Calculations on YMoB4 (Pbam) with DFT-r2SCAN yield a bulk over shear modulus of 1.11, a longitudinal sound speed of 9.04 km/s, a transverse sound speed of 5.79 km/s, a mean sound speed of 6.36 km/s, a Debye temperature of 862 K and a minimum lattice thermal conductivity of 2.4 W/(m K).
With DFT-r2SCAN, we obtain for HfCo$_4$Ir (F$\bar{4}$3m) (remark: metallic, and in good metals electrons carry most of the heat) a bulk over shear modulus of 2.63, a longitudinal sound speed of 5.03 km/s, a transverse sound speed of 2.53 km/s, a mean sound speed of 2.84 km/s, a Debye temperature of 361 K and a minimum lattice thermal conductivity of 1.0 W/(m K).
Calculations on Ba8AuP5 (I-4) with r2SCAN+rVV10 yield a bulk over shear modulus of 1.73, a longitudinal sound speed of 3.44 km/s, a transverse sound speed of 1.97 km/s, a mean sound speed of 2.18 km/s, a Debye temperature of 203 K and a minimum lattice thermal conductivity of 0.40 W/(m K).
With r2SCAN+U, we obtain for Ba$_2$FeRuO$_6$ (Fm$\bar{3}$m) a bulk over shear modulus of 1.81, a longitudinal sound speed of 6.43 km/s, a transverse sound speed of 3.63 km/s, a mean sound speed of 4.04 km/s, a Debye temperature of 512 K and a minimum lattice thermal conductivity of 1.4 W/(m K).
Calculations on KLi$_6$UO$_6$ (R$\bar{3}$m) with r2SCAN+U yield a bulk over shear modulus of 2.08, a longitudinal sound speed of 5.76 km/s, a transverse sound speed of 3.12 km/s, a mean sound speed of 3.48 km/s, a Debye temperature of 466 K and a minimum lattice thermal conductivity of 1.4 W/(m K).
With DFT-r2SCAN, we obtain for PrCuAl (P-62m) (remark: metallic, and in good metals electrons carry most of the heat) a bulk over shear modulus of 2.31, a longitudinal sound speed of 4.33 km/s, a transverse sound speed of 2.27 km/s, a mean sound speed of 2.54 km/s, a Debye temperature of 274 K and a minimum lattice thermal conductivity of 0.65 W/(m K).
With DFT-r2SCAN, we obtain for Zn$_2$Ge$_3$O$_8$ (C2/m) a bulk over shear modulus of 3.62, a longitudinal sound speed of 6.32 km/s, a transverse sound speed of 2.84 km/s, a mean sound speed of 3.20 km/s, a Debye temperature of 438 K and a minimum lattice thermal conductivity of 1.4 W/(m K).
Calculations on Zr$_4$CP$_2$N (P$\bar{3}$m1) with DFT-r2SCAN (remark: metallic, and in good metals electrons carry most of the heat) yield a bulk over shear modulus of 1.49, a longitudinal sound speed of 7.60 km/s, a transverse sound speed of 4.52 km/s, a mean sound speed of 5.01 km/s, a Debye temperature of 598 K and a minimum lattice thermal conductivity of 1.5 W/(m K).
With DFT-r2SCAN, we obtain for K$_6$Si$_2$O$_7$ (P2$_1$/c) a bulk over shear modulus of 1.96, a longitudinal sound speed of 5.41 km/s, a transverse sound speed of 2.98 km/s, a mean sound speed of 3.33 km/s, a Debye temperature of 385 K and a minimum lattice thermal conductivity of 0.96 W/(m K).
With DFT-r2SCAN, we obtain for CsHSO4 (P21/m) a bulk over shear modulus of 2.43, a longitudinal sound speed of 2.94 km/s, a transverse sound speed of 1.52 km/s, a mean sound speed of 1.70 km/s, a Debye temperature of 200 K and a minimum lattice thermal conductivity of 0.52 W/(m K).
Calculations on La$_8$SnBi$_3$Te$_4$ (R$\bar{3}$m) with r2SCAN+rVV10 (remark: metallic, and in good metals electrons carry most of the heat) yield a bulk over shear modulus of 1.82, a longitudinal sound speed of 3.70 km/s, a transverse sound speed of 2.08 km/s, a mean sound speed of 2.32 km/s, a Debye temperature of 211 K and a minimum lattice thermal conductivity of 0.41 W/(m K).
With DFT-r2SCAN, we obtain for Li2SO4·H2O (P21) a bulk over shear modulus of 1.53, a longitudinal sound speed of 5.26 km/s, a transverse sound speed of 3.11 km/s, a mean sound speed of 3.44 km/s, a Debye temperature of 472 K and a minimum lattice thermal conductivity of 1.4 W/(m K). When it is measured, the longitudinal speed of sound is 5.45 km/s (single crystal, thickness direction of transducer element).